DFT results

mBEEF gives InN₄Sc₂Y (space group Imma, #74) (remark: doubtful: it includes the strain energy of another functional's geometry) an enthalpy of formation of -1.44 eV atom⁻¹.
DFT-PBEsol gives AuC₂Cr₄Ge (space group P-6m2, #187) an enthalpy of formation of -0.10 eV atom⁻¹.
DFT-HSE06 gives In₃Sc₂Zn₃ (space group Pmmm, #47) an enthalpy of formation of -0.35 eV atom⁻¹.
DFT-PBEsol gives Ba₃BiNa₃Sb₂ (space group P-62m, #189) an enthalpy of formation of -0.85 eV atom⁻¹.